Computed values

| Formula | Space group | System | Method | Remark | Result | expt. |
|---|---|---|---|---|---|---|
| SrMgGa₄ | P6/mmm, No. 191 | - | PET-OMAD-S (machine-learned potential) | - | volume 20.7 Å³/atom | - |
| ordered Ge₀.₅Si₀.₅C | R3m, No. 160 | 3 GPa | r²SCAN+rVV10 | - | volume 11.6 Å³/atom | - |
| Pt5NiSnSi2 | I-4m2 | on the lattice of Pt5NiGeSi2 | PBEsol+DMFT | - | largest lasting moment of a d shell in the paramagnet 0.048 μB; largest instantaneous moment of a d shell 0.960 μB; mass enhancement of the quasiparticles 1.064 | - |
| BaGa₄O₇ | Pmn2₁, No. 31 | biaxially strained by +1% in the (001) plane, cell otherwise fixed | DD-r²SCANH | - | theoretical band gap 6.12 eV | - |
| VMo2TaSe8 | P3m1 | +1.5% uniaxial strain along [11-20], other dimensions held | mBEEF | - | net moment 0.15 μB/atom | - |
| Ge₂SnSSe₅ | Cm, No. 8 | - | r²SCAN+D3(BJ) | doubtful | mean electron mass 0.32 m_e | - |
| C8H8OSe2 | P-1 | at 2 GPa | DFT (LDA) | - | hole mass (harmonic mean over directions) 2.135 m_e | - |
| Sc₂V₃Rh | R3̄m, No. 166 | - | DFT-r2SCAN | - | density of states within about 0.2 eV of the Fermi level 1.483 states/eV per atom; shear modulus (Hill average) 22.12 GPa; Young's modulus (Hill average) 63.05 GPa; elastic constant C11 159.9 GPa; elastic constant C12 130.3 GPa; elastic constant C13 125.0 GPa | - |
| rhombohedral lanthanum ferrite | R3̄c, No. 167 | -1% [112̄0] uniaxial strain | DFT-PBEsol | doubtful | energy relative to the unstrained cell 0.364 meV/atom; uniaxial stress, positive in tension -1.145 GPa | - |
| InTe₂ | P3̄m1, No. 164 | - | DFT-HSE06 | - | theoretical band gap 0.00 eV | - |
| MgHg₂STe₂ | P3m1, No. 156 | - | HSE12s | - | theoretical smallest direct gap 0.686 eV | - |
| TiAl₇ | Fm3̄m, No. 225 | (001) plane strained biaxially by +1% | DFT (LDA) | - | density of states within about 0.2 eV of the Fermi level 0.659 states/eV per atom; energy relative to the unstrained cell 1.394 meV/atom; mean in-plane stress, positive in tension 1.499 GPa | - |
| Ti₄NbW₃Cu₄ | Pmm2, No. 25 | - | HSE12s | - | theoretical band gap 0.00 eV | - |
| La₃RuPb | Pm3̄m, No. 221 | - | SCAN | - | volume 32.1 Å³/atom | - |
| Zr₃PtS₆Se₂ | P3m1, No. 156 | - | MACE-MPA-0+D3(BJ) (machine-learned potential) | - | volume 21.9 Å³/atom | - |
| Ru3Co2Al5 | R-3m | at 12 GPa | DFT-PBEsol | - | volume 11.9 Å³/atom | - |
| VZrPt₂S₈ | P3m1, No. 156 | - | HSE06+D3(BJ) | - | theoretical band gap 0.00 eV | - |
| LaOs4As12 | Im-3 | -2.4% uniaxial strain along [111], other dimensions held | DFT-r2SCAN | - | density of states within about 0.4 eV of the Fermi level 0.543 states/eV per atom; energy relative to the unstrained cell 8.759 meV/atom; uniaxial stress, positive in tension -6.478 GPa | - |
| CuTiNS | R3̄m, No. 166 | 8 GPa | DFT-PBEsol | - | volume 11.9 Å³/atom | - |
| Pd8Zn2P | C2/m | - | DFT-r2SCAN | - | energy of formation -0.41 eV/atom | - |
| CoNi₃Al₂ | Pmmm, No. 47 | parallel spin configuration | AM05 | - | net moment 0.31 μB/atom | - |
| iron distannide (FeSn₂) | Fddd, No. 70 | collinear AFM, moments changing sign from one (010) plane to the next | OFR2 | - | density of states within about 0.4 eV of the Fermi level 0.692 states/eV per atom; largest spin moment on one atom 1.544 μB | FeSn2 (C16 (CuAl2 type), I4/mcm): ordered moment = 1.64 μB (for Fe, 5 K) |
| CoZr₄N₅ | I4/m, No. 87 | - | r²SCAN+rVV10 | not the ground state | density of states within about 0.2 eV of the Fermi level 0.224 states/eV per atom; spin polarisation near the Fermi level 0.60 %; largest spin moment on one atom 2.126 μB | - |
| Cd2Pb3O8 | C2/m | on the lattice of Cd2Sn3O8 | DFT-r2SCAN | - | theoretical smallest direct gap 0.864 eV | - |